First-principles data

wurtzite AlN (space group P6$_{3}$mc), Be–vacancy defect pair (Be$_{\mathrm{Al}}$–V$_{\mathrm{N}}$), charge -1, spin 1/2, about Cs symmetry, nucleus: Be with 3 N at 1.71 to 1.72 Å, part of the defect, 3.39 Å from the atom with the most spin / PBEsol on HSE06 geometries / isotropic hyperfine coupling constant for ⁹Be: 0.21 MHz / axial hyperfine constant (A∥ − a$_{iso}$)/2 of the ⁹Be nucleus: -0.17 MHz / beryllium-9 nuclear quadrupole coupling constant (NQCC): 1.85 MHz / spin density integrated over the atom's Voronoi cell: 0.008 electrons
h-BN (space group P6$_{3}$/mmc), Be–Si defect pair (Be$_{\mathrm{B}}$–Si$_{\mathrm{B}}$), at the measured lattice, charge -1, spin 1/2, about C1 symmetry, nucleus: Be with 3 N at 1.54 to 1.58 Å, part of the defect, 2.51 Å from the atom with the most spin / DD-PBE0 on HSE06 geometries (remark: this charge is never the stable one) / isotropic hyperfine coupling constant for ⁹Be: 0.35 MHz / axial hyperfine constant (A∥ − a$_{iso}$)/2 of the ⁹Be nucleus: -0.43 MHz / beryllium-9 nuclear quadrupole coupling constant (NQCC): 2.41 MHz / spin density integrated over the atom's Voronoi cell: 0.004 electrons